Computed values

Task: estimate the r2SCAN on HSE06 geometries result for B on Ga's site next to a vacancy of Ga in zinc-blende GaAs in F-43m (charge -1, spin 1, about Cs symmetry, nucleus: As with 3 Ga at 2.44 to 2.46 Å, 3.78 Å from the atom with the most spin, mean of 2 alike) (remark: rough, as it's sensitive to the k-mesh).
Answer: CQ(⁷⁵As) 39.4 MHz